K2Ag2GeSe4 (space group Fddd), (010) surface, 10.2 Å film by HSE06 hybrid DFT -> surface energy 0.21 J/m²
hexagonal Hf4SiN3 (space group P63/mmc), neutral He interstitial (He_i), 64-atom supercell by r²SCAN+SOC -> density of states within about 0.4 eV of the Fermi level 0.338 states/eV per atom
orthorhombic W-Rh-Pt compound WRhPt (space group Imm2), (100) surface, 6.8 Å thin film by vdW-DF3-opt1 -> density of states within about 0.2 eV of the Fermi level 1.021 states/eV per atom
orthorhombic zirconium titanium silicide ZrTiSi4 (space group Pmma), (100) surface, 10.8 Å thin film by HSE06 hybrid DFT -> density of states within about 0.2 eV of the Fermi level 0.263 states/eV per atom